At the r²SCAN+rVV10 level, a single Mn atom adsorbed on the Ir(111) surface at a biaxial tensile strain of 1.5% (remark: not checked against measurements) shows a hopping diffusion barrier E_hop along the lowest-barrier direction of 0.199 eV.
According to RPBE, a single Cr adatom on the Fe(100) surface (remark: the same calculation in r2SCAN+rVV10 missed its lab check on barriers; functionals disagree on its spin) has a hopping diffusion barrier E_hop along the lowest-barrier direction of 0.325 eV and an exchange diffusion barrier with a surface atom of 0.573 eV.
At the HSE06//r²SCAN+rVV10 level, a single W adatom on monolayer h-BN under 1.5% of biaxial tension (remark: the same calculation in r2SCAN+rVV10 missed its lab check on barriers; functionals disagree on its spin) shows a hopping diffusion barrier E_hop along the lowest-barrier direction of 0.009 eV.
At the PBEsol level, the Co adatom on pseudomorphic 2 ML Ta/Mo(110) (remark: not checked against measurements; functionals disagree on its spin; the added element's arrangement is assumed) shows a hopping diffusion barrier E_hop along the lowest-barrier direction of 0.555 eV.
According to r²SCAN+rVV10, the W adatom on pseudomorphic 2 ML Ti/Ta(110) (remark: not checked against measurements; the search for paths was incomplete; the added element's arrangement is assumed) has a hopping diffusion barrier E_hop along the lowest-barrier direction of 0.226 eV and an exchange diffusion barrier with a surface atom of 0.327 eV.
According to r²SCAN+rVV10, an individual Ge atom on an uncovered AlN(10-10) substrate (remark: this method missed its lab check on barriers; assumes that the spin changes freely along the path) has a hopping diffusion barrier E_hop along the lowest-barrier direction of 0.158 eV and a hopping barrier in the direction with the second-lowest diffusion barrier of 1.575 eV.
According to rev-vdW-DF2, an adsorbed Ga monomer on graphene (remark: the same calculation in r2SCAN+rVV10 missed its lab check on barriers) has a hopping diffusion barrier E_hop along the lowest-barrier direction of 0.090 eV.
According to rev-vdW-DF2, a single Si adatom on bare TiC(100) (remark: the same calculation in r2SCAN+rVV10 missed its lab check on barriers) has a hopping diffusion barrier E_hop along the lowest-barrier direction of 0.245 eV.
According to r²SCAN+rVV10, a single Ti adatom on the Al(100) surface (remark: this method missed its lab check on barriers; functionals disagree on its spin) has a hopping diffusion barrier E_hop along the lowest-barrier direction of 0.805 eV and an exchange diffusion barrier with a surface atom of 0.424 eV.
At the rev-vdW-DF2 level, a single Sb adatom on monolayer 1T-ZrS2 (remark: the same calculation in r2SCAN+rVV10 missed its lab check on barriers; assumes that the spin changes freely along the path) shows a hopping diffusion barrier E_hop along the lowest-barrier direction of 0.340 eV.
According to RPBE, the W monomer on Cu(100) with a quarter of the first-layer atoms replaced by Ti (remark: not checked against measurements; the adatom is metastable, as it's lower once it enters or rearranges the surface; it may sink or react before it hops; the added element's arrangement is assumed) has a hopping diffusion barrier E_hop along the lowest-barrier direction of 0.503 eV and an exchange diffusion barrier with a surface atom of 0.111 eV.
At the r²SCAN+rVV10 level, a single Co adatom on Ru(0001) with Ag in a quarter of its top layer (remark: not checked against measurements; the slab's magnetism may be an artefact; the added element's arrangement is assumed) shows a hopping diffusion barrier E_hop along the lowest-barrier direction of 0.750 eV.
According to rev-vdW-DF2, a single Ti adatom on a WS2 monolayer (remark: the same calculation in r2SCAN+rVV10 missed its lab check on barriers; a closer site of lower spin may have been missed; the adatom is metastable, as it's lower once it enters or rearranges the surface; it may sink or react before it hops) has a hopping diffusion barrier E_hop along the lowest-barrier direction of 0.567 eV.
According to r²SCAN+rVV10, an individual Bi atom on an uncovered InP(110) substrate (remark: this method missed its lab check on barriers; a lower route may have been missed) has a hopping diffusion barrier E_hop along the lowest-barrier direction of 0.386 eV.
At the r²SCAN+rVV10 level, an individual Fe atom on an uncovered InAs(110) substrate (remark: this method missed its lab check on barriers; the adatom is metastable, as it's lower once it enters or rearranges the surface; it may sink or react before it hops; it lies within the top layers, so is no ordinary adatom; functionals disagree on its spin) shows a hopping diffusion barrier E_hop along the lowest-barrier direction of 0.286 eV and a hopping barrier in the direction with the second-lowest diffusion barrier of 1.038 eV.
At the RPBE level, a single Fe adatom on Au(111) (remark: the same calculation in r2SCAN+rVV10 missed its lab check on barriers) shows a hopping diffusion barrier E_hop along the lowest-barrier direction of 0.086 eV.